* Tl2SrSe2 (space group R-3m): r2SCAN+rVV10 hole effective mass m_h* in the (001) plane 0.46 m₀, m*_h,∥c 0.26 m₀
* NaPbPdO₄ (space group C2/c): DFT (r2SCAN) effective mass of holes at 19° to the ab-plane normal 2.2 m₀, effective mass of holes in the b direction 4.3 m₀, effective hole mass along a direction 19° from the a axis 14 m₀
* K3Cd2Cl7 (space group I4/mmm): r2SCAN+rVV10 hole effective mass m_h* in the (001) plane 1.4 m₀, m*_h,∥c 21 m₀
* Cs₂PbPuSe₄ (space group P2/m): r2SCAN+rVV10 effective hole mass along a direction 5° from the a axis 0.53 m₀, effective mass of holes in the b direction 1.1 m₀, effective mass of holes at 5° to the ab-plane normal 3.1 m₀